formula  system  method  remark  lasting energy change of the relaxed slab holding the Cl and whatever left it, at rest, relative to the untouched slab and the free projectile [eV]
NH2/NH-terminated amorphous Si3N4 after structural rearrangement  one impact of a neutral 5 eV Cl atom, incident along the normal, aimed at a point 0.1 Å from the highest Si atom, on a line that passes 0.60 Å from H 0.7 Å above the top and 0.66 Å from N at the top, slab at 0 K  PBEsol on r2SCAN geometries  not checked against measurements; one trajectory, not a mean; a learned potential made the glass  -1.75